Calculated properties

formula	space group	case	method	remark	result
amorphous Ga-Zn-O with Ga:Zn = 1:2	-	Zn atom (bonded to 5 O; to 4 O without the defect; 3.00 Å from the defect) at an O vacancy (charge +2; the missing O was bonded to 4 Zn; nearest metals Zn at 1.9 Å, Zn at 2.1 Å, Zn at 2.4 Å, Zn at 3.0 Å and Zn at 3.3 Å)	r2SCAN	such values missed their lab check; a learned potential made the glass	⁶⁷Zn NQCC (C_Q) -23.6 MHz; electric-field-gradient (EFG) asymmetry η 0.58
a-HfO2-coated WS2 monolayer	-	Hf atom (bonded to 5 O at 1.97 to 2.11 Å; 3.2 Å from the defect's centre; 2.1 Å into the amorphous HfO2 from the interface) at an O dangling bond (backed by one Hf) (charge +1; 2.5 Å into the amorphous HfO2 from the interface) in a stack	HSE06 ΔSCF on HSE06+D3(BJ) geometries	atoms' shifts narrowly missed their lab check; one small model of the interface; atoms move off their sites; the frozen core made Hf's shifts 21% too large in test molecules	ΔE_B(Hf 4f) relative to the same atom in the defect-free system 0.08 eV
hydroxylated β-Ga2O3(010), with 5.8 terminal OH and 5.8 bridging OH per nm²	-	surface O atom (bonded to H and Ga, and to Ti of the adsorbate; 0.4 Å below the adsorbate-free surface's top heavy atom; one of 2 alike) beside the adsorbed product of the step O-H* + Ti(OiPr)4 → O-Ti(OiPr)3* + iPrOH, coverage 0.73 per nm²	HSE06 ΔSCF on r²SCAN+rVV10 geometries	its lab check passed, but had no case like this; the product may have lower forms	BE(O 1s) relative to E_vac of the surface prior to adsorption (single-line experimental calibration) 537.17 eV; oxygen 1s core-electron binding energy shift (ΔCEBE) from the same level in the substrate 1.41 eV
a-In2O3	-	In atom (bonded to 5 O; to 6 O without the defect; 3.10 Å from the defect) at interstitial H (charge -1; as a hydroxyl; nearest metals In at 2.5 Å, In at 2.7 Å, In at 2.8 Å, In at 2.9 Å and In at 2.9 Å)	r2SCAN	such values missed their lab check, which had only other elements; a learned potential made the glass; it may ionize in a larger cell; metals trap two of the electrons, and in HSE06 such forms are almost never as stable as charge +1; includes a lasting rearrangement of the glass	¹¹⁵In quadrupole coupling C_Q (eQV_zz/h) 216 MHz; electric-field-gradient (EFG) asymmetry η 0.45
single Au adatom at a close-packed step on vicinal W(110)	-	-	PBEsol	the same calculation in r2SCAN+rVV10 missed its lab check on metal adatoms	adatom binding energy at the foot of the step, relative to the free atom (negative if bound) -4.512 eV
amorphous In-Ga oxide (In:Ga = 1:5)	-	O atom (bonded to 2 Ga; 3.69 Å from the defect) at interstitial H (charge +1; as a hydroxyl; nearest metals Ga at 2.3 Å, Ga at 2.5 Å, Ga at 2.5 Å, Ga at 2.7 Å and Ga at 3.2 Å)	r2SCAN	such values missed their lab check; a learned potential made the glass	nuclear quadrupole coupling constant C_Q of ¹⁷O -6.73 MHz; electric-field-gradient (EFG) asymmetry η 0.56
Co	Fm-3m	Ru-O pair (Ru on Co's site and interstitial O), 108-site supercell, 3.07 Å apart, sharing 3 host neighbours, O beside 6 Co, parallel moments	r2SCAN	-	Ru magnetic moment 1.30 μ_B; O magnetic moment 0.18 μ_B
fivefold-coordinated site on CrF3(01-12)	-	reaction Cr* + 3 F* + Hhfac(g) → Cr vacancy + CrF2(hfac)(g) + HF(g) at a top Cr atom (originally bonded to 5 F), A = 1.27 nm² per surface cell	rev-vdW-DF2//r²SCAN+rVV10	r2SCAN+rVV10 missed its lab check on which materials etch; includes a rearrangement of the surface; its electronic state is in doubt	total reaction energy per atom removed 4.47 eV
MgZn3Se4	P-43m	As(Zn) defect, chemically ordered alloy	r2SCAN	-	QTAIM charge of the As atom with the defect in the +2 charge state 0.66 e; QTAIM charge of the As atom with the defect in the +1 charge state 0.66 e; QTAIM charge of the As atom with the defect in the 0 charge state 0.42 e; QTAIM charge of the As atom with the defect in the -1 charge state 0.17 e
antipolar Pbca phase of ZrO2 with Y and W substituted on 6.25% and 3.12% of the cation sites, respectively	-	unstressed, disorder represented by a single Zr29Y2WO64 quasirandom cell	r²SCAN+rVV10	-	volume per cation 33.84 Å3
In-Ga-Zn oxide (amorphous, 2:1:3 metal atomic ratio)	-	Ga atom (bonded to 4 O; 2.45 Å from the defect) at an O vacancy holding one H (charge -1; as H on metal; the missing O was bonded to 2 In and 1 Ga; nearest metals In at 1.9 Å, Ga at 1.9 Å, In at 2.4 Å, Zn at 2.6 Å and Zn at 3.3 Å)	LAK on r²SCAN geometries	such values missed their lab check; a learned potential made the glass; it may ionize in a larger cell; metals trap two of the electrons, and in HSE06 such forms are almost never as stable as charge +1	⁷¹Ga quadrupolar coupling constant C_Q 14.4 MHz
CH2OH adsorbed on Ir(111) precovered with 1.9 acac per nm²	-	1.61 nm² cell, acac: acetylacetonate	rev-vdW-DF2	-	minimum adsorbate–surface C–Ir distance 2.10 Å; minimum adsorbate–surface O–Ir distance 2.19 Å; internal C-H bond length of the adsorbate 1.10 Å; internal C-O bond length of the adsorbate 1.47 Å; internal O-H bond length of the adsorbate 1.01 Å
amorphous In-Zn-O with In:Zn = 2:1	-	O atom (bonded to 2 In and 2 Zn; 2.99 Å from the defect) at two interstitial H from a split H2 (charge 0; as one H on metal and a hydroxyl; the metals nearest to either H are Zn at 1.6 Å, Zn at 1.7 Å, In at 2.6 Å, Zn at 2.6 Å and In at 2.6 Å)	r2SCAN	such values missed their lab check; a learned potential made the glass	nuclear quadrupole coupling constant C_Q of ¹⁷O 1.80 MHz; electric-field-gradient (EFG) asymmetry η 0.06
the reaction CH3NHC* → CH2NHC* + H* on Co/Si-terminated CoSi2(110)	-	-	rev-vdW-DF2	this method missed its lab check	activation barrier relative to the adsorbed reactant 1.25 eV
amorphous In-Zn-O with In:Zn = 5:1	-	O atom (bonded to 1 In and 3 Zn; 3.29 Å from the defect) at an O vacancy holding one H (charge +1; as H on metal; the missing O was bonded to 1 In and 2 Zn; nearest metals Zn at 1.8 Å, Zn at 1.9 Å, In at 2.0 Å, In at 3.2 Å and In at 3.7 Å)	r2SCAN	such values missed their lab check; a learned potential made the glass	nuclear quadrupole coupling constant C_Q of ¹⁷O 3.17 MHz; electric-field-gradient (EFG) asymmetry η 0.55
oxygen vacancy near the a-ZrO2/a-Al2O3 interface	-	0.6 Å into the amorphous ZrO2 from interface 1, total charge 0, reaction: the O vacancy + H2 → 2 H on its cations	RPBE	one path at one site in one model; the H2 is bound to the site; an end point may not be fully relaxed; the start is hardly a minimum; the climb out of an intermediate well exceeds this barrier; more than one step, with one saddle converged; not checked against measurements	activation energy of the forward reaction 0.03 eV
reaction MoO2(acac)2* → MoO(acac)2* + O* on Mo(321) precovered with 5.4 CH3 per nm²	-	1.67 nm² cell, acac: acetylacetonate	rev-vdW-DF2	this method missed its lab check on clean surfaces' barriers; the barrier may be far too high, as the path may not begin at the reactant's lowest pose; the layer rearranges into a higher form than its reference, and a lower one may exist; the search may have missed a lower arrangement of the layer	transition-state energy relative to the gas-phase reactant -3.24 eV
HfO2	Pca21	Ta on Hf's site next to Zr on Hf's site, charge -1, spin 1, about C1 symmetry, nucleus: Hf with 7 O at 2.05 to 2.22 Å, 3.46 Å from the atom with the most spin	r²SCAN on HSE06 geometries	hardly checked against measurements for such a metal; the electron may be partly the host's own; the isotropic part lacks core polarization	isotropic hyperfine coupling constant of ¹⁷⁷Hf 8.78 MHz; ¹⁷⁷Hf anisotropic hyperfine parameter b (A∥ = a + 2b) -0.29 MHz
gallium arsenide (GaAs)	-	Ga(As)–v(As), charge 0, spin 1/2, about C1 symmetry, nucleus: Ga with 3 As at 2.50 to 2.63 Å and 1 Ga at 2.80 Å, 5.2 Å from the atom with the most spin	PBEsol on HSE06 geometries	the isotropic part lacks core polarization	⁶⁹Ga isotropic hyperfine coupling -27.0 MHz; axial hyperfine coupling constant b of ⁶⁹Ga (with A∥ = a + 2b) -0.70 MHz
second activated complex formed when an aqueous OH⁻ ion cleaves the germanium–oxygen bond of the GeO2 model compound Ge(OGeH3)2(OH)-OGeH3	-	3 further explicit waters, etchant at 1 mol/L, associative path; at this point: Ge-O breaks	ωB97M-V/SMD//B3LYP-D4	-	WBI of the Ge–O bond to the leaving group 0.15; IAO atomic charge at the Ge centre 1.71 e; IAO partial charge of the leaving oxygen atom -0.96 e
fluorine at a coherent Σ3 (111)[1-10] twin boundary in face-centered cubic aluminum	-	replacing Al, 1.21 solute atoms per nm²	r²SCAN + Landauer transport	this method missed its lab check on pure metals' clean boundaries; the solute hardly binds there; the solute's site lies off the boundary plane; may not be converged	segregation-induced change in GB specific resistance 0.066 fΩ m²; ASR (area-specific resistance) 0.202 fΩ m²; R̄ 22.0 %; area-normalised Landauer conductance, G/A 1.090 ×10¹⁵ S/m²
reaction AlH3(N(CH3)3)* → AlH3* + N(CH3)3* on Al-terminated Al3Ti(110) precovered with 6.4 I per nm²	-	lateral cell area: 1.4 nm²	harmonic transition-state theory on RPBE//rev-vdW-DF2	an adsorbed state may be short-lived; the layer has a lower arrangement that the search missed; only an estimate, as no saddle converged; may be too fast, as any rise to the separated fragments isn't counted; the reactant is unbound in this method, so this means little	decadic logarithm of the forward rate coefficient in s⁻¹ at 200 °C 10.2; decadic logarithm of the forward rate coefficient in s⁻¹ at 300 °C 11.0; decadic logarithm of the forward rate coefficient in s⁻¹ at 400 °C 11.6
perovskite BaZrO3 with 1 Ba for Zr and 1 O vacancy in 8 formula units	-	lowest arrangement found, stress-free, space group P1, pseudocubic axes a ≤ b ≤ c	r²SCAN+rVV10	this method missed its lab check; the cell is polar, so this may be a frozen ferroelectric's response	soft TO mode frequency for E ∥ a 36 cm⁻¹; frequency of the soft mode polarized along b 36 cm⁻¹; c-axis soft-mode frequency 36 cm⁻¹; fraction of the a-axis ionic permittivity due to the soft mode 0.14; b-axis soft-mode contribution normalized to the b-axis ionic dielectric constant 0.14; soft-mode fraction of the ionic dielectric constant along c 0.27
titanium aluminide (TiAl)	P4/mmm	L1₀, uniaxial tension along [101], other stresses relaxed	r2SCAN	run without spin, though a magnetic state lies lower at the highest stress	lateral strain in the [010] direction at 13.8% elongation -9.1 %; lateral strain in the [010] direction at 15% elongation -10.1 %; lateral strain in the [010] direction at 17.5% elongation -13.0 %
ML PtSe2/ML Al2Se3 vdW heterostructure (Al2Se3 in the polar α-In2Se3 phase)	-	1x1 on 1x1, misfit strain in the polar layer, its P away from PtSe2, 6-coordinate side at the interface	r²SCAN+rVV10	not checked against measurements	calculated bandgap 1.00 eV
S diffusion into the Cu(100) surface	-	S coverage 1.7 nm⁻², inward, lowest-energy surface site → lowest-energy site at 2.15–4.3 Å depth	BEEF-vdW on rescaled rev-vdW-DF2 geometries	not checked against measurements; the saddle leads to a state with a displaced host atom	E_a (overall, without ZPE) 3.90 eV
the reaction SiF* → F* + Si* on Si-terminated tetragonal WSi2(112) precovered with 4.8 Cl per nm²	-	1.24 nm² cell	optB88-vdW//rev-vdW-DF2	not checked against measurements; the surface itself rearranges; the layer rearranges into a higher form than its reference, and a lower one may exist	ΔE of reaction with adsorbates at infinite separation 0.05 eV
aqueous cleavage of the Si-H bond of SiH2(NH2)-H (a cluster model of hydrogen-rich nitride or polysilazane) by F⁻	-	microsolvated by 3 extra waters, 1 mol/L etchant, associative route	DLPNO-CCSD(T)/CBS//B3LYP-D4 plus ωB97M-V/SMD solvation	this method missed its lab check	Gibbs free energy of association of the separated reactants into the reactant complex at 25 °C 31.5 kJ mol⁻¹; Gibbs free energy of the first transition state (Si-F bond formation) relative to the separated reactants at 25 °C 49.8 kJ mol⁻¹; G(first intermediate, adduct) − G(separated reactants) at 25 °C 39.4 kJ mol⁻¹; Gibbs free energy change from the isolated reactants to the second transition state (hydrogen transfer) at 25 °C 55.7 kJ mol⁻¹; Gibbs energy ΔG of the 2nd intermediate (addition complex) relative to the infinitely separated reactants at 25 °C 33.6 kJ mol⁻¹; free energy of the Si–O bond-forming transition state TS3 relative to the isolated reactants at 25 °C 72.3 kJ mol⁻¹
adsorbate-free InP(110)	-	band of the symmetric C-H stretch of CH3 bonded to Si (3 modes per cell) at the reacting site after the step SiMe3(NMe2) → SiMe3* + NMe2*, A_cell = 1.5 nm²	r²SCAN+rVV10	the product may have lower forms	harmonic wave number of the lowest-energy mode in the band 2976 cm⁻¹; harmonic wavenumber of the highest mode in the band 3007 cm⁻¹
α-cristobalite SiO2(101) with a single-silanol density of 4.9 nm⁻²	-	band of the bend of OH bonded to Hf and Si (mixed with the Si-O stretch of OH bonded to Si; one mode per cell) at the reacting site after the step O-Hf(OMe)3* → O-HfH(OMe)2* + H2C=O (earlier: Hf(OMe)4 monomer binds at O-H and loses OMe as MeOH), A_cell = 1.6 nm²	rev-vdW-DF2	not checked against measurements; the product may have lower forms	absolute IR intensity A per cell (E-field perpendicular to the surface) 16 km/mol
Ti(CH3)Cl3* → Ti(CH2)Cl3* + H* on Si-terminated C54-TiSi2(111) with preadsorbed CH3 at 8.8 nm⁻²	-	lateral cell area: 1.36 nm²	optB88-vdW//rev-vdW-DF2	the same calculation in rev-vdW-DF2 missed its lab check on clean surfaces' barriers; the surface itself rearranges; the layer rearranges into a higher form than its reference, and a lower one may exist; may include a further rebuilding of the surface; the clean surface was searched harder than the layer; it binds differently on the clean surface	ΔE_a,app (covered − clean), with gas-phase reference states 1.81 eV
one W adatom on strained Ag(111) (ε_xx = ε_yy = +3%)	-	-	RPBE	not checked against measurements	E_a for hopping along the fast-diffusion direction 0.018 eV